Compound	Case	Method	Remark	Result
Hf(NEtMe)4 adsorbed on Si(111), with one H on each top Si atom	associative (non-dissociative) adsorption at 0.65 nm⁻²	r²SCAN+rVV10	not checked against measurements	adsorption energy, negative when adsorption is favourable -0.62 eV
PF₃ on I/Ru(0001) at an I precoverage of 2.5 atoms/nm²	supercell area of 1.59 nm²	optB88-vdW//rev-vdW-DF2	the same calculation in rev-vdW-DF2 missed its lab check on clean surfaces; the layer rearranges into a lower form than its reference; the search may have missed a lower arrangement of the layer	surface binding energy of the adsorbate, E_b (negative if bound) -1.88 eV
GeBr₄ on the (101) face of low-cristobalite SiO₂ bearing 4.9 single silanol groups per nm²	associative (non-dissociative) adsorption at 0.61 nm⁻²	HSE06-D3//r²SCAN+rVV10	the same calculation in r2SCAN+rVV10 missed its lab check	adsorption energy, negative when adsorption is favourable -0.68 eV
atomic Cl adsorbed on hydroxylated α-Al2O3(1-102), with 4.1 terminal OH and 4.1 bridging OH per nm²	coverage 0.82 per nm²	HSE06-D3//r²SCAN+rVV10	not checked against measurements	adsorption energy, negative when adsorption is favourable -1.19 eV; adsorption energy with respect to 1/2 Cl₂(g) 0.12 eV